DFT results

PET-OMat-S (machine-learned potential) gives HfZr2Ti6CN2 (space group Cm) a mean atomic volume of 15.3 Å³ per atom.